DFT results

| Compound | Space group | Functional | Computed widest gap near the Fermi level [eV] | Computed gap between filled and empty levels [eV] |
|---|---|---|---|---|
| orthorhombic As₃Ga₆In₂Sb₅ | Fmm2 | N12-SX | 0.532 | 0.532 |
| In5AlAs6 | Pm | HSE06 hybrid DFT | 0.719 | 0.719 |